{"compound": "pre-reaction complex of the gas-phase ligand exchange HfH3(CH3O) + AlH3 → HfH4 + AlH2(CH3O)", "system": "singlet state", "method": "PW6B95-D3(BJ)//ωB97X-D3(BJ)", "remark": "not checked against measurements", "enthalpy at 298 K relative to the separated reactants [kJ/mol]": -175.8}
{"compound": "amorphous Ga-Zn oxide (Ga:Zn = 1:1)", "system": "Ga atom (bonded to 4 O; to 5 O without the defect; 3.81 Å from the defect) at an O vacancy (charge 0; the missing O was bonded to 4 Zn; nearest metals Zn at 1.8 Å, Zn at 1.8 Å, Zn at 1.9 Å, Zn at 3.0 Å and Ga at 3.3 Å)", "method": "r2SCAN", "remark": "such values missed their lab check; a learned potential made the glass", "quadrupole coupling C_Q of ⁷¹Ga [MHz]": 17.1, "field-gradient asymmetry η": 0.33}
{"compound": "4H-SiC", "system": "Si-site Mo, 4H polytype, charge +1, spin 1/2, on the quasi-cubic site of Si, about Cs symmetry, nucleus: C with 3 Si at 1.89 to 1.91 Å and 1 Mo at 2.01 Å, 2.01 Å from the atom with the most spin", "method": "r2SCAN on HSE06 geometries", "net spin on the atom (in its Voronoi cell) [electrons]": 0.019}
{"compound": "trigonal Te", "space_group": "P3121", "system": "Br on Te's site", "method": "HSE06", "remark": "a charge may not be stable; this method missed its lab check", "lowest stable charge [e]": -1}
{"compound": "a single Mg adatom on Mo(110), with half a layer of O in threefold hollows (2×1)", "system": "including any reaction with the surface", "method": "RPBE", "remark": "the same calculation in r2SCAN+rVV10 missed its lab check; it reacts with the surface, and a lower structure may well be missing", "binding energy against the free atom (positive if bound) [eV]": 1.41}
{"compound": "layered hexagonal phase of AlN with an antimony cation fraction of 8.33%, constrained to stay flat", "system": "fully relaxed, single Al44Sb4N48 SQS", "method": "r2SCAN", "remark": "not checked against measurements", "energy relative to the wurtzite phase [meV per formula unit]": 308.8}
{"compound": "a-SiO2 with 4.1 surface OH sites per nm²", "system": "band of the antisymmetric C-H stretch of CH3 bonded to Si (4 modes per cell) at the reacting site after the step O-H* + SiMe3(OMe) → O-SiMe2(OMe)* + CH4, 1.5 nm² surface cell", "method": "PBEsol", "remark": "one small patch, and a learned potential made the glass; the product may have lower forms", "mean length of the stretching bonds [Å]": 1.103}
{"compound": "splitting of cyclo[CH2CH2CH2CHCHCH] into cyclohexa-1,3-diene and atomic hydrogen on iridium (100) (all species adsorbed)", "system": "chd: 1,3-cyclohexadiene", "method": "harmonic transition-state theory on r2SCAN+rVV10//rev-vdW-DF2", "remark": "the same calculation in rev-vdW-DF2 missed its lab check on barriers", "log10 of the forward rate constant in s⁻¹ (200 °C)": 10.4, "log10 of the forward rate constant in s⁻¹ (300 °C)": 10.9, "log10 of the forward rate constant in s⁻¹ (400 °C)": 11.3, "log10 of the backward rate constant in s⁻¹ (300 °C, per site at unit coverages)": 3.8}
{"compound": "ZrO2 in space group Pca2₁ (No. 29)", "system": "in-plane lattice fixed to the polar phase's (011) plane at -3% biaxial strain, most stable orientation of this phase", "method": "r2SCAN+rVV10", "remark": "not checked against measurements", "energy relative to the polar Pca21 film [meV per formula unit]": 0.0}
{"compound": "interstitial O near SiO2 on polar Al0.25Ga0.75N faces", "system": "0.3 Å into the amorphous SiO2 from interface 2, the N face, (000-1), of Al0.25Ga0.75N against SiO2, bonded to 1 Ga + 1 O + 1 Si at charge +2, bonded to 1 Ga + 1 Si at charge -2", "method": "HSE06", "remark": "one site in one model; the defect moves or rebonds away from this site", "net spin moment (charge state +1) [μB]": 1, "length of the O atom's shortest bond, to Si (charge state +1) [Å]": 1.650, "intrinsic atomic orbital (IAO) charge of the O atom (charge state +1) [e]": -0.68, "largest Hirshfeld spin of one atom, on O (charge state +1) [μB]": 0.53}
{"compound": "amorphous In-Ga-Zn oxide (In:Ga:Zn = 1:3:2)", "system": "In atom (bonded to 5 O; 3.95 Å from the defect) at an O vacancy (charge 0; the missing O was bonded to 2 Ga and 1 Zn; nearest metals Ga at 1.5 Å, Ga at 1.5 Å, Zn at 2.0 Å, Ga at 2.9 Å and Zn at 3.5 Å)", "method": "r2SCAN", "remark": "such values missed their lab check, which had only other elements; a learned potential made the glass", "quadrupole coupling C_Q of ¹¹⁵In [MHz]": 271, "field-gradient asymmetry η": 0.45}
{"compound": "fluorinated monoclinic HfO2(-111), with 18.3 F per nm²", "system": "intact adsorbed NMe3, coverage 0.76 per nm²", "method": "r2SCAN on r2SCAN+rVV10 geometries", "remark": "the surface is metastable, as it has a lower form; a bond of the surface opens", "shift of the vacuum level by the adsorbate (relative to the adsorbate-free surface) [eV]": -0.94}
{"compound": "1T-HfS2", "space_group": "P-3m1", "system": "Hf-site K", "method": "HSE06", "distance from the K atom to its nearest neighbour, S (charge +1) [Å]": 2.88, "displacement of the K atom from the lattice site (charge +1) [Å]": 2.34, "distance from the K atom to its nearest neighbour, S (charge -1) [Å]": 2.85, "displacement of the K atom from the lattice site (charge -1) [Å]": 1.86, "distance from the K atom to its nearest neighbour, S (charge -3) [Å]": 2.82, "displacement of the K atom from the lattice site (charge -3) [Å]": 0.05}
{"compound": "MgO", "space_group": "Fm-3m", "system": "Mg-site Sn, overall spin moment 0 μB when the defect charge is +2, 1 μB when it is +1", "method": "DD-r2SCAN", "remark": "one charge is never the lowest (negative U)", "mass-weighted displacement ΔQ between the charge states (+2/+1) [amu^½ Å]": 1.38, "largest displacement of an atom between the charge states (+2/+1) [Å]": 0.13}
{"compound": "amorphous indium zinc oxide with an atomic In:Zn ratio of 1:2", "system": "O atom (bonded to 4 Zn; 2.81 Å from the defect) at an O vacancy (charge +2; the missing O was bonded to 2 In and 2 Zn; nearest metals Zn at 2.3 Å, Zn at 2.3 Å, In at 2.7 Å, In at 3.0 Å and Zn at 3.0 Å)", "method": "LAK on r2SCAN geometries", "remark": "such values missed their lab check; a learned potential made the glass", "quadrupole coupling C_Q of ¹⁷O [MHz]": 3.01}
{"compound": "hydroxylated hexagonal La2O3(0001) (10.0 OH/nm²)", "system": "adsorbed product of the step O-H* + O-AlMeCl* → (O)2AlCl* + CH4 (earlier: AlMe2Cl monomer binds at O-H and loses Me as CH4), coverage = 0.83/nm2", "method": "r2SCAN on r2SCAN+rVV10 geometries", "remark": "one of several forms of this termination; the surface is metastable, as it has a lower form; the product may have lower forms", "shift of the vacuum level by the adsorbate (relative to the adsorbate-free surface) [eV]": 1.13}
{"compound": "InAs (F-43m) with Cl on 3.12% of the As sites (5.6×10²⁰ cm⁻³)", "system": "periodic array of neutral dopants, at the undoped r2SCAN+rVV10 lattice, site symmetry mm2, no spin-orbit coupling", "method": "LAK on r2SCAN geometries", "remark": "not checked against measurements; the host is distorted throughout the cell", "shift on doping of the lowest level into which the conduction band edge splits [eV]": -1.052, "spectral weight of the lowest level into which the conduction band edge splits [%]": 15, "shift on doping of the second-lowest level into which the conduction band edge splits [eV]": 0.218, "spectral weight of the second-lowest level into which the conduction band edge splits [%]": 71}
{"compound": "product complex of the gas-phase protolysis Hf(N(CH3)2)3Cp + HCOOH → Hf(N(CH3)2)2(HCOO)Cp + HN(CH3)2", "system": "singlet state", "method": "r2SCAN-D4//ωB97X-D3(BJ)", "remark": "not checked against measurements", "enthalpy at 298 K relative to the separated reactants [kJ/mol]": -148.9}
{"compound": "ZrO2(-111) (monoclinic, fluorinated surface, 18.0 F/nm²)", "system": "reaction Zr(THF)* + 4 F* → Zr vacancy + ZrF4(THF)(g) at a top Zr atom (originally bonded to 6 F; already out on the surface, 6.4 Å from its lattice site), restructured surface, 1.33 nm² supercell", "method": "HSE06-D3(BJ)//r2SCAN+rVV10", "remark": "not checked against measurements; includes a rearrangement of the surface; the surface has many rebuilt forms, and lower ones may exist; the surface is metastable, as it has a lower form", "desorption energy of the etch product [eV]": 3.11}
{"compound": "ZrC", "space_group": "Fm-3m", "system": "C-site Co", "method": "optB86b-vdW on r2SCAN geometries", "remark": "not checked against measurements", "solution energy (against bulk Co and diamond) [eV]": 4.45}
{"compound": "hexagonal GaN", "system": "vacancy-F pair (Vac_Ga–F_N), global-minimum configuration found for each charge state", "method": "DD-r2SCAN", "remark": "not checked against measurements", "relaxation volume (charge -1, Fermi level at the valence band top) [Å³]": 4.3, "relaxation volume (charge -1, Fermi level at the conduction band bottom) [Å³]": -1.8, "slope of the formation energy with tensile biaxial strain in the (001) plane (charge -1, Fermi level at the valence band top) [meV/%]": -71, "slope of the formation energy with tensile strain under uniaxial stress along [100] (charge -1, Fermi level at the valence band top, minimum over orientations) [meV/%]": -24, "slope of the formation energy with tensile strain under uniaxial stress along [100] (charge -1, Fermi level at the valence band top, maximum over orientations) [meV/%]": -24}
{"compound": "gas-phase ligand exchange Ni(acac)2 + Al(CH3)2Cl → Ni(acac)Cl + Al(acac)(CH3)2", "system": "acac: acetylacetonate", "method": "r2SCAN-D4//ωB97X-D3(BJ)", "remark": "not checked against measurements; a ground state's spin is unsure", "transition-state enthalpy at 298 K (relative to the separated reactants, triplet path, step 2 of 2) [kJ/mol]": -87.2}
{"compound": "FeCl2(10-14)", "system": "reaction Fe(CH3)2* → Fe vacancy + Fe(CH3)2(g) at a top Fe atom (originally bonded to 5 Cl), 1.50 nm² cell", "method": "rev-vdW-DF2//r2SCAN+rVV10", "remark": "not checked against measurements; another spin state is close in energy; includes a rearrangement of the surface; its electronic state is in doubt; the vacancy's form may be peculiar to r2SCAN+rVV10", "desorption energy of the etch product [eV]": 2.20}
{"compound": "crystalline GaAlAs2 (P-4m2) with 6.8×10²⁰ cm⁻³ of Cd impurities at 6.25% Al-site occupancy", "system": "ordered-alloy model without spin-orbit coupling, periodic arrangement of neutral dopant atoms, undoped bulk r2SCAN cell dimensions", "method": "TASK on r2SCAN geometries", "remark": "not checked against measurements", "Fermi level below the valence band edge (undoped host with as many holes in rigid bands) [eV]": 0.192, "density of states at the Fermi level (undoped host with as many holes in rigid bands) [per eV per cm³]": 5.7e+21}